Simulation summary

We ran r2SCAN meta-GGA on CrRh$_3$ (P6$_3$/mmc) and found that its cell volume per atom is 13.6 Å^3/atom.